DFT results

| Formula | Space group | System | Theory | Result |
|---|---|---|---|---|
| zircon GdVO4 | - | - | Boltzmann equation in the hybrid HSE06 | average phonon linewidth as a percentage of frequency at room temperature from a BTE calculation at the HSE06 level 1.91 % |
| Na4GaAl2Si3O12Cl | #9 | temperature: 300 | Boltzmann equation in the hybrid HSE06 | average phonon linewidth as a percentage of frequency at room temperature from a BTE calculation at the HSE06 level 2.29 %; relative coherence contribution to the lattice thermal conductivity at room temperature (BTE, HSE06) 11.00 % |